Simulation summary

AgF (P63/mmc) / r2SCAN / cell parameter a: 3.141 Å / lattice constant c: 6.612 Å / ρ: 7.458 g/cm³ / average nearest-neighbor distance ⟨d_NN⟩: 2.454 Å / average distance from Ag to its 6 nearest neighbors: 2.454 Å [observed: AgF (Fm-3m): density = 7.076 g/cm³ (293 K)]
tetragonal V₈Zn (I4/mmm, #139), Cr incorporated on the vanadium sublattice (next to 12 V and 2 Zn), 1 in 24 / r2SCAN / cell parameter a: 8.821 Å / lattice constant c: 3.065 Å / average nearest-neighbor distance at the 14-coordinate dopant site: 2.739 Å / change in average atomic volume: -0.600 %
half-Heusler TiPtGe (F-43m), Mg substituting for Ge, 1 in 8 / r2SCAN / cell parameter a: 5.972 Å / average nearest-neighbor distance at the 4-coordinate dopant site: 2.621 Å / change in average atomic volume: 1.253 %
Zr5Pt3 (P-4m2) / r2SCAN / cell parameter a: 5.341 Å / lattice constant c: 5.357 Å / ρ: 11.31 g/cm³ / average nearest-neighbor distance ⟨d_NN⟩: 2.733 Å / average distance from Pt to its 2 nearest neighbors: 2.839 Å
4H-SiC (P63mc) / HSE06 / cell parameter a: 3.073 Å / lattice constant c: 10.06 Å [observed: a = 3.079, c = 10.073 Å (4H)]
Fe2CoGe (F-43m), Pd substituting for Co, 1 in 8 / PBEsol / cell parameter a: 5.664 Å / average nearest-neighbor distance at the 8-coordinate dopant site: 2.530 Å / change in average atomic volume: 1.908 %
Fr2CuF5 (P4/mmm) / r2SCAN / cell parameter a: 6.697 Å / lattice constant c: 4.020 Å
tetragonal Y₅SnS₄ (I4/m, #87) / r2SCAN / cell parameter a: 8.988 Å / lattice constant c: 5.704 Å
ZrTi2TaN4 (P2/m), C substituting for N (next to 2 Ta, 3 Ti and 1 Zr), 1 in 16 / r2SCAN / cell parameter a: 5.357 Å / unit-cell parameter b: 3.095 Å / lattice constant c: 5.357 Å / average nearest-neighbor distance at the 6-coordinate dopant site: 2.142 Å / change in average atomic volume: 0.510 %
B11 TiAu (P4/nmm, #129), W incorporated on the Au sublattice, 1 in 16 / r2SCAN / cell parameter a: 3.349 Å / lattice constant c: 6.018 Å / average nearest-neighbor distance at the 14-coordinate dopant site: 3.017 Å / change in average atomic volume: 0.279 %
cubic perovskite SrGeO₃ / r2SCAN / cell parameter a: 3.803 Å
rhombohedral Fe₂CoNi₄ (R3m, #160), Al incorporated on the Ni sublattice (site 3 of 4), 25% Al / PBEsol / cell parameter a: 2.534 Å / lattice constant c: 41.88 Å / average nearest-neighbor distance at the 12-coordinate dopant site: 2.501 Å / change in average atomic volume: 4.775 %